Computed values

We ran r2SCAN on Ba<sub>8</sub>HfSn<sub>7</sub>O<sub>24</sub> (Pm-3m) and found that its calculated density is 7.31 g/cm³, its formation energy ΔE<sub>cp</sub> relative to the most competing phases is -1 meV/atom and its E<sub>coh</sub> is 5.46 eV per atom. When Ra<sub>2</sub>CuSe (P3m1) is calculated with r2SCAN, the calculated density is 6.18 g/cm³, the formation energy ΔE<sub>cp</sub> relative to the most competing phases is 79 meV/atom, the E<sub>coh</sub> is 3.38 eV per atom and the DOS(E<sub>F</sub>) is 0.34 per eV per atom.